DFT results

According to HSE06 hybrid DFT, a neutral cobalt vacancy (next to 2 Al, 6 Co and 4 Ti) in Ti₂Co₃Al₃ [P4mm] (32-atom cell) has a density of states N(E) averaged over approximately EF ± 0.4 eV of 0.394 states/eV per atom.

At the rMS-RPBEl level, gold at the magnesium position (4-fold site) in Mg₅ZnGa₂ [P6₃/mmc] (1 in 30) (remark: doubtful: it includes the strain energy of another functional's geometry) shows an energy of substitution of -0.88 eV.

At the r2SCAN meta-GGA level, Au₂Ag₃ [Immm] shows a unit-cell parameter a of 2.906 angstrom, a unit cell dimension b of 4.123 angstrom, a c of 14.52 angstrom, a mass density of 13.70 g cm⁻³, a mean nearest-neighbour distance of 2.895 angstrom and a smallest interatomic separation of 2.893 angstrom.

According to r2SCAN meta-GGA, the (001) facet of Pd₂Au₄In₃ [C2/c] (5.1 Å film) (remark: doubtful) has a density of states N(E) averaged over approximately EF ± 0.2 eV of 0.491 states/eV per atom.

At the GGA-PBEsol level, neutral interstitial aluminum in CaPd₄Al₆ [P6̄m2] (33-atom cell) shows a density of states N(E) averaged over approximately EF ± 0.4 eV of 0.328 states/eV per atom.

At the SG4 level, Zr3Pt3ZnGa2 [Amm2] shows a density of states N(E) averaged over approximately EF ± 0.4 eV of 0.475 states/eV per atom.

According to DFT-LDA, the (001) surface of Ti2RhS4 [C2/m] (10.4 Å film) has an E_vac − EF of 5.13 eV.

At the MS-B86bl level, the (110) facet of MgZrRhIn [F4̄3m] (11.6 Å film) (remark: doubtful: it includes the strain energy of another functional's geometry) shows a surface energy of 1.45 J/m².

At the HSE06 hybrid DFT level, neutral boron in an interstitial position in RhZn₁₅ [P312] (48-atom cell) shows a density of states N(E) averaged over approximately EF ± 0.4 eV of 0.178 states/eV per atom.

At the MACE-MPA-0 (machine-learned potential) level, Fe₂Rh₄Pt₃ [C2/m] (remark: not the ground state) shows a mean atomic volume of 14.3 Å³/atom.

At the r2SCAN meta-GGA level, a neutral Ge vacancy (site 2 of 8) in Ge4Si [Cm] (50-atom cell) shows an average outward breathing displacement of the defect's nearest neighbours of -0.282 angstrom and a max. displacement of host atoms of 0.365 angstrom.

According to PBE0, K₂MgH₄Cr₂O₁₀ [P1̄] has a calculated largest energy gap near the Fermi level of 5.042 eV and a calculated HOMO-LUMO gap of 5.042 eV.